silicon (Si), substitutional Au atom complexed with a substitutional Ge atom (Au$_{Si}$–Ge$_{Si}$), charge 0, spin 3/2, about C3v symmetry, nucleus: Si with 4 Si at 2.36 Å, 5.94 Å from the atom with the most spin, mean of 6 alike | PBEsol on HSE06 geometries (remark: the ground state is unsure; the isotropic part lacks core polarization) | isotropic ²⁹Si hyperfine coupling a: -7.56 MHz | axial ²⁹Si hyperfine coupling b (A∥ = a + 2b): -1.47 MHz